Computed values

1. Ge5Ir3La2 (Ibam): r2SCAN meta-GGA Ge 4s electron count per atom (filled states) 1.4, EF-referenced center of mass of the occupied Ge 4s partial DOS -9.09 eV, Ge 4p electron count per atom (filled states) 2.7, EF-referenced center of mass of the occupied Ge 4p partial DOS -3.76 eV
2. Al4Au4Ba3 (Cmcm): r2SCAN meta-GGA average Bader volume of Ba 28.7 Å3, average Bader volume of Au 38.2 Å3, average Bader volume of Al 10.4 Å3
3. CaGa2Pt2Sc (P-3m1): r2SCAN meta-GGA Sc quadrupolar coupling constant CQ (absolute value) 1.73 MHz, highest NQR transition frequency for Sc 0.372 MHz, Vzz at the Ga nucleus 14.4 ×10²¹ V/m², quadrupole asymmetry parameter for gallium 0.00, Ga quadrupolar coupling constant CQ (absolute value) 59.4 MHz, highest NQR transition frequency for Ga 29.7 MHz
4. InPd9Ti2 (P4/mmm): r2SCAN meta-GGA unscreened Drude plasma energy 2.72 eV, minimum unscreened plasma energy over polarizations 2.36 eV, lowest volume plasmon energy Ep 8.96 eV, LSPR quality factor −ε′/ε″ (λ = 633 nm) 0.11, solar energy absorption of an opaque layer 37 %, visible light transmittance of a 10 nm film 12 %